Simulation summary

formula, space group, system, method, result
tetragonal CsLaO7P2, P4/mmm, -, r2SCAN, mean atomic volume 12.4 A^3/atom
hexagonal LuLaRu6Si4 (lutetium lanthanum ruthenium silicide), P6/mmm, 3 GPa, r2SCAN, relative volume change -1.500 %